| Compound | Case | Method | Remark | Charge-state -4 formation energy (EF at the VB maximum) [eV] |
|---|---|---|---|---|
| ferroelectric orthorhombic ZrO2 | Ni dopant on a Zr site (Ni_Zr), growth conditions chosen to minimise the dopant's formation energy, chemical potentials of -1.31 eV (Ni) and -8.99 eV (Zr) referenced to the elements | r2SCAN with HSE06 band edges | an unsure finite-size correction; not checked against measurements | 15.85 |